First-principles data

KCdSb (P4/nmm), substitutional In impurity at the Cd site (InCd), substitution level 1/8
functional: SevenNet-0 (machine-learned potential)
ΔE_sub: 0.17 eV